With ωB97X-D3(BJ), we obtain for the reactant complex of the gas-phase abstraction Rh(EtCp)(chd) + CH3 → Rh(cyclo[C(CHCH3)CHCHCHCH])(chd) + CH4 (doublet; chd: 1,3-cyclohexadiene) a C-H distance (bond that the reaction breaks) of 1.10 Å, a C-H Mayer bond order (bond that the reaction breaks) of 0.93, a C-H distance (bond that the reaction forms) of 2.91 Å and a C-H Mayer bond order (bond that the reaction forms) of 0.00.